DFT results

1. InAs (space group F-43m), O on As's site at the coherent twin boundary on (111), a rotation twin, charge +1: DFT-r2SCAN (remark: not checked against measurements) dopant segregation energy at the site closest to the fault plane, taken from the side of the polar fault with the lower dopant energy, negative values meaning segregation is favored -0.045 eV
2. α-quartz O2Si, S_O–Mg_Si, charge 0: DFT-r2SCAN Bader partial charge q on one oxygen atom lying 3.4 Å from the defect center -1.62 e, Bader partial charge q on one silicon atom lying 3.4 Å from the defect center 3.21 e, average partial charge from Bader analysis of 2 oxygen atoms 3.5 Å away from the defect center -1.62 e, Bader partial charge q on one oxygen atom lying 3.9 Å from the defect center -1.63 e, Bader partial charge q on one oxygen atom lying 4.1 Å from the defect center -1.62 e, Bader partial charge q on one oxygen atom lying 4.2 Å from the defect center -1.61 e
3. the reaction Ru(C2H5)Cp(CO)2* + O* → Ru(C2H5)Cp(CO)* + CO2* on Ru(0001) precovered with 7.5 O per nm², 1.59 nm² cell: RPBE//rev-vdW-DF2 (remark: the clean surface's value is doubtful; the barrier may be too low, as DFT didn't follow the whole path; the clean surface's cell may differ in width) change in transition-state energy from the clean surface, with both energies relative to the gas 1.97 eV
4. 4H-CSi, F_i–V_Si, 4H polytype, charge -1, spin 1, on the hexagonal site of Si, about Cs symmetry, nucleus: Si with 4 C at 1.81 to 1.90 Å, 1.81 Å from the atom with the most spin, mean of 2 alike: DFT-HSE06 (remark: the isotropic part lacks core polarization) ²⁹Si HFC Axx (principal value of smallest magnitude) 13.1 MHz, median-magnitude eigenvalue of A(²⁹Si) 13.5 MHz, largest-magnitude principal component of A(²⁹Si) 14.0 MHz
5. single Pt atom on free-standing pristine h-BN monolayer: rev-vdW-DF2 on r2SCAN+rVV10 geometries (remark: the same calculation in r2SCAN+rVV10 missed its lab check) E_sheet + E_free atom − E_sheet+atom at the most stable site 1.78 eV, relative energy of the permeation transition state (reference: isolated atom) 3.72 eV
6. gas-phase dissociative electron attachment e⁻ + WCl5(SMe) → WCl4(SMe) + Cl⁻: PBE0-D3(BJ)//ωB97X-D3(BJ) (remark: not checked against measurements) thermochemical onset at 0 K -1.62 eV
7. Si(100)-(2×1):H (one H on each dimer atom) after adsorbing 1.7 HF per nm², 1.18 nm² cell: r2SCAN+rVV10 (remark: a rebuilt layer, which a real surface needn't reach; this method missed its lab check on level shifts) shift of the vacuum level from the unmodified surface, relative to the potential deep in the slab 0.22 eV
8. gas-phase reaction Hf(NCO)4 → Hf(NCO)3 + NCO: CCSD(T)//PBE0-D3(BJ) (remark: not checked against measurements) bond-breaking enthalpy at 298 K 530.9 kJ/mol
9. the gas-phase reaction AlMe2(OSiMe3) → AlMe2 + OSiMe3: PBE0-D3(BJ) (remark: not checked against measurements) bond-breaking enthalpy at 298 K 542.0 kJ/mol, reaction entropy at a temperature of 298 K and a pressure of 1 bar 167 J/(mol K)
10. gaseous CuCp(PH3), name: (cyclopentadienyl)(phosphine)copper: PBE0-D3(BJ)//ωB97X-D3(BJ) (remark: not checked against measurements) ionization energy without geometry relaxation 7.31 eV, adiabatic ionization energy 7.13 eV
11. decomposition of surface-bound CHCO to surface-bound CHC and oxygen adatom on Pt(111): r2SCAN+rVV10//rev-vdW-DF2 (remark: the same calculation in rev-vdW-DF2 missed its lab check) Ea from the adsorbed reactant 2.73 eV
12. interstitial N in a stack of amorphous SiO2 between TaN(001) electrodes with 4.0 more O per nm², 2.0 Å from the electrode's outer plane at interface 1, 8.0×10¹³ per cm²: LAK (remark: one site in one model) electrons donated by the defect to the electrode (Bader) -1.21, charge state of the N atom by Bader charge partitioning -1.66 e
13. alpha-Al2O3, H_i–C_Al, charge +1, spin 1/2, about C1 symmetry, nucleus: H with 1 O at 0.98 Å, part of the defect, 2.16 Å from the atom with the most spin: r2SCAN on HSE06 geometries (remark: this charge is never the stable one) isotropic component of the ¹H hyperfine tensor 0.80 MHz, axial component b of the ¹H hyperfine tensor (with A∥ = a + 2b) 4.01 MHz, spin density integrated over the atom's Voronoi cell 0.007 electrons
14. Co_ad on free-standing ML 2H-WS2: rev-vdW-DF2 (remark: such values missed their lab check) transition level ε(0/1+) measured from the VBM 0.30 eV, transition level ε(0/1+) measured down from the CBM 1.56 eV, (+1/0) charge transition level relative to the vacuum level -5.62 eV, transition level ε(1-/0) measured from the VBM 1.37 eV, transition level ε(1-/0) measured down from the CBM 0.49 eV, (0/-1) charge transition level relative to the vacuum level -4.56 eV
15. SnO2 (P42/mnm) with a substitutional tungsten concentration of 1.1×10²¹ cm⁻³ (4.17% of the tin positions), periodic array of neutral dopants, at the undoped r2SCAN lattice, no spin-orbit coupling: DFT-r2SCAN (remark: not checked against measurements; dopant states pin the Fermi level, so the carrier count is an estimate) rms electron–defect scattering matrix element of the dopant multiplied by supercell volume Ω, for q = 0.65 Å⁻¹ at 1.50 eV from the conduction band edge 48 eV Å³
16. gaseous HC3N, name: cyanoacetylene: binary-encounter-Bethe (BEB) theory on Hartree-Fock orbitals with an ωB97M-V threshold (remark: not checked against measurements) σ_ion (total, electron impact, 100 eV) 6.47 Å², σ_ion (total, electron impact, 200 eV) 5.26 Å², σ_ion (total, electron impact, 500 eV) 3.15 Å², σ_ion (total, electron impact, 1000 eV) 1.92 Å²